First-principles data

Within r²SCAN+rVV10, zinc-blende Ge0.5Si0.5 is found to have a crystal density of 3.95 g/cm^3, an E_hull (compound itself excluded from the hull) of 14 meV per atom and a crystal binding energy relative to isolated atoms of 4.43 eV atom⁻¹.

Within DFT-r2SCAN, Ca5Al9 [R-3m] is found to have a crystal density of 2.34 g/cm^3, an E_hull (compound itself excluded from the hull) of 11 meV per atom, a crystal binding energy relative to isolated atoms of 3.39 eV atom⁻¹ and a D(E_F) of 0.45 per eV per atom.

Sr24Sb7(BO3)8P [P-3m1] was studied in DFT-r2SCAN, where its crystal density equals 4.29 g/cm^3, its E_hull (compound itself excluded from the hull) equals 2 meV per atom and its crystal binding energy relative to isolated atoms equals 5.43 eV atom⁻¹.

Within DFT-PBEsol, ScTaRu2 [Fm-3m] is found to have a crystal density of 11.44 g/cm^3, an E_hull (compound itself excluded from the hull) of -55 meV per atom and a D(E_F) of 0.11 per eV per atom.

Within DFT-r2SCAN, Sc6Co16Si7 [Fm-3m] is found to have a crystal density of 6.39 g/cm^3, an E_hull (compound itself excluded from the hull) of -11 meV per atom, a crystal binding energy relative to isolated atoms of 5.09 eV atom⁻¹ and a D(E_F) of 0.67 per eV per atom.

Within r²SCAN+rVV10, ZnIn2SnP4 [I-4] is found to have a crystal density of 4.67 g/cm^3, an E_hull (compound itself excluded from the hull) of 3 meV per atom and a crystal binding energy relative to isolated atoms of 3.38 eV atom⁻¹.

Within DFT-r2SCAN, La3Te4 [I-43d] is found to have a crystal density of 6.71 g/cm^3, an E_hull (compound itself excluded from the hull) of 15 meV per atom, a crystal binding energy relative to isolated atoms of 4.84 eV atom⁻¹ and a D(E_F) of 0.92 per eV per atom.

HfZr2N4 [Pnma] was studied in DFT-r2SCAN, where its crystal density equals 8.44 g/cm^3, its E_hull (compound itself excluded from the hull) equals 98 meV per atom and its crystal binding energy relative to isolated atoms equals 7.00 eV atom⁻¹.

Within DFT-r2SCAN, ZnGeAsP [I212121] is found to have a crystal density of 4.78 g/cm^3, an E_hull (compound itself excluded from the hull) of 7 meV per atom and a crystal binding energy relative to isolated atoms of 3.15 eV atom⁻¹.

Within DFT-r2SCAN, Pd3CuAl [Cmcm] is found to have a crystal density of 9.84 g/cm^3, an E_hull (compound itself excluded from the hull) of 3 meV per atom, a crystal binding energy relative to isolated atoms of 4.52 eV atom⁻¹ and a D(E_F) of 0.27 per eV per atom.

Cu3In2 [P-3m1] was studied in DFT-r2SCAN, where its crystal density equals 8.40 g/cm^3, its E_hull (compound itself excluded from the hull) equals 45 meV per atom, its crystal binding energy relative to isolated atoms equals 3.30 eV atom⁻¹ and its D(E_F) equals 0.23 per eV per atom.

LaNbN2 [Pnma] was studied in DFT-r2SCAN, where its crystal density equals 7.64 g/cm^3, its E_hull (compound itself excluded from the hull) equals 11 meV per atom, its crystal binding energy relative to isolated atoms equals 6.44 eV atom⁻¹ and its D(E_F) equals 0.31 per eV per atom.